Calculated properties

When Na_Ta in tantalum disulphide (space group R-3m) (substituted fraction x = 1/8) is calculated with rVV10, the energy of substitution is 1.85 eV. We ran MACE-MPA-0 (machine-learned potential) on Sb_Se in SnPb₂S₂Se (space group P-3m1) (substituted fraction x = 1/4) and found that its energy of substitution is 1.66 eV. We ran r²SCAN+SOC on I_Te in Y₂TeS (space group R3m) (substituted fraction x = 1/13) (remark: doubtful: it includes the strain energy of another functional's geometry) and found that its energy of substitution is 1.26 eV. We ran r²SCAN on Na_Ca in intermetallic Ca₂PtAu (space group Fm-3m) (substituted fraction x = 1/16) and found that its energy of substitution is 1.07 eV. We ran vdW-DF3-opt1 on Cd_Cu in silver copper iodide AgCu₂I₄ (space group P-42m) (substituted fraction x = 1/8) (remark: doubtful: it includes the strain energy of another functional's geometry) and found that its energy of substitution is -1.12 eV. When Li_Ag in intermetallic CaMgAgGa (space group F-43m) (substituted fraction x = 1/8) is calculated with optPBE-vdW (remark: doubtful: it includes the strain energy of another functional's geometry), the energy of substitution is 0.17 eV. When Te_Br in cesium hexafluorobromate(V) (space group R-3m) (substituted fraction x = 1/4) is calculated with PBEsol, the energy of substitution is -5.24 eV. When S substituting for O (4-fold site) in Ba2CaMoO6 (space group C2/m) (1 in 18) is calculated with HSE06 (remark: doubtful: it includes the strain energy of another functional's geometry), the energy of substitution is 2.92 eV. We ran PET-OMat-S (machine-learned potential) on Bi_Sn in tin tungsten molybdenum sulfide Sn₂WMo₂S₁₀ (space group P1) (substituted fraction x = 1/4) (remark: doubtful: it includes the strain energy of another functional's geometry) and found that its energy of substitution is 0.27 eV. When Sn_Al (site 2 of 3) in Al₃In₂P₃As₂ (space group Imm2) (substituted fraction x = 1/15) is calculated with HSE06 (remark: doubtful: it includes the strain energy of another functional's geometry), the energy of substitution is 2.43 eV. We ran r²SCAN on Bi substituting for Si (next to 1 Ir, 4 Ni and 4 Pd) in IrPdNi2Si2 (space group P4mm) (1 in 8) and found that its energy of substitution is 3.08 eV. When Hf_Zr in intermetallic ZrAgCu (space group P-6m2) (substituted fraction x = 1/12) is calculated with HSE06, the energy of substitution is 0.23 eV. When C_B in Pt₆Sr₂BSb (space group R-3m) (substituted fraction x = 1/4) is calculated with BEEF-vdW, the energy of substitution is 1.85 eV. We ran MS2 on Ge_Ti (site 2 of 2) in D024 Pt₃Ti (space group P6₃/mmc) (substituted fraction x = 1/12) (remark: doubtful: it includes the strain energy of another functional's geometry) and found that its energy of substitution is 2.48 eV. When In_Sn in Zr₅BSn₃ (space group P6₃/mcm) (substituted fraction x = 1/12) is calculated with HSE06 (remark: doubtful: it includes the strain energy of another functional's geometry), the energy of substitution is 0.82 eV. When Y substituting for W in D019 WIr3 (space group P63/mmc) (1 in 6) is calculated with MS-PBEl (remark: doubtful: it includes the strain energy of another functional's geometry), the energy of substitution is -0.15 eV.